Simulation summary

DFT (PBE) predicts that rhombohedral ordered ZnS0.6Se0.4 in R3m, #160 (uniaxial strain ∥ [1-100]: +2%) has an a of 3.983 Å, a unit-cell parameter c of 48.09 Å, a crystallographic density D_x of 4.442 g/cm3, a ⟨d_NN⟩ of 2.391 Å, a shortest Zn nearest-neighbour distance of 2.355 Å and a maximum first-shell bond length around zinc of 2.489 Å. PET-OMat-S (machine-learned potential) gives trigonal ruthenium cobalt silicide (RuCo2Si6) in P-3m1, #164 (at a pressure of 20 GPa) a cell volume per atom of 12.4 Å³/atom. DFT-LDA gives orthorhombic cesium manganese selenide (Cs2MnSe2) in Ibam, #72 a net spin moment of 1.00 μB/atom. MS2 gives orthorhombic tungsten oxide (W3O8) in Cmmm, #65 a DOS within ~0.4 eV of E_F of 0.328 states/eV per atom. DFT (PBEsol) predicts that L21 AuCuZn2 has a heat of formation of -0.15 eV/atom. DFT-LDA gives tetragonal ordered BaHf0.5Zr0.5O3 in P4/mmm, #123 (-0.8% isotropic strain within the (110) plane) a calculated bandgap energy of 3.24 eV. HSE06@PBE predicts that orthorhombic Ga2BAs3 in Imm2, #44 (-1% isotropic strain within the (010) plane) has a calculated lowest direct band-gap energy E_dir of 1.363 eV. DFT-LDA gives rhombohedral Ge2SiC in R3m, #160 (at a pressure of 8 GPa) a calculated bandgap energy of 0.00 eV. PET-OMat-S (machine-learned potential) predicts that trigonal vanadium hafnium tantalum carbide (VHfTaC3) in P-3m1, #164 has a cell volume per atom of 10.9 Å³/atom. PET-OMat-S+D3(BJ) (machine-learned potential) gives triclinic ordered Sb2Se0.5Te2.5 in P1, #1 a G_H of 18.16 GPa, an aggregate Young's modulus Y (VRH) of 46.04 GPa, a Poisson's ratio (Voigt–Reuss–Hill average) of 0.268, a polycrystalline longitudinal sound velocity of 2.971 km/s, a speed of sound (shear waves, polycrystal) of 1.674 km/s and a Debye temperature derived from elastic moduli of 176.8 K. DFT (r2SCAN) predicts that rhombohedral scandium bismuth aluminum oxide (ScBiAl2O6) in R3, #146 (+1% isotropic strain within the (0001) plane) has a conduction-band effective mass of 0.61 m_e. DFT (PBE) gives orthorhombic gold palladium tin antimonide (Au2Pd2SnSb) in Pmm2, #25 (lattice parameters set to Au2In2SnSb values) a DOS within ~0.4 eV of E_F of 0.553 states/eV per atom. PET-MAD-S 1.6 (machine-learned potential) gives TaSb2VO10 in Amm2 a cell volume per atom of 15.8 Å³/atom. HSE06@PBE gives tetragonal tin magnesium oxide (Sn5MgO6) in P4mm, #99 a calculated lowest direct band-gap energy E_dir of 1.987 eV. r2SCAN+D4 predicts that rhombohedral ordered Mg0.5Zn0.5O in R-3m, #166 has an energy relative to the ordered P-3m1 structure of -1.035 meV atom⁻¹. DFT (PBE) predicts that PtNi3Si4 in Pmc21 (+1% uniaxial strain along [100]) (remark: doubtful) has a strain energy per atom of 0.531 meV atom⁻¹. PBE+U predicts that Gd2NiRuO6 in P21/c has a maximum atom-resolved spin moment of 6.850 Bohr magnetons. r2SCAN+rVV10 predicts that hexagonal SiC in P-6m2, #187 (+1.2% isotropic strain within the (0001) plane) (remark: doubtful) has a harmonic mean of the directional hole effective masses of 0.744 m_e. When unstrained SiC (4H, P63mc) is measured, the hole mass is 1 m_e (density-of-states). DFT (PBE) gives orthorhombic tin zirconium niobium oxide (SnZrNb2O8) in Pmm2, #25 (remark: doubtful: it includes the strain energy of another functional's geometry) a heat of formation of -2.39 eV/atom. DFT (PBE) predicts that rhombohedral ZnSiSe3 in R3c, #161 (remark: without LO-TO splitting) has a highest optical phonon frequency at Γ of 330 cm⁻¹. DFT (r2SCAN) gives trigonal calcium hafnium sulfide (CaHfS3) in P3m1, #156 a heat of formation of -1.81 eV/atom. DFT-LDA gives orthorhombic ordered Zr0.5Ti0.5WSi2 in Pmm2, #25 a maximum first-shell bond length around zirconium of 2.974 Å. DFT (PBE) predicts that trigonal Hf3SiNb2N6 in P-3m1, #164 (uniaxial strain ∥ [11-20]: +1.5%) has a DOS within ~0.4 eV of E_F of 0.335 states/eV per atom. DFT (PBEsol) predicts that Ge3SiO8 in Cmmm has a maximum first-shell bond length around germanium of 1.921 Å.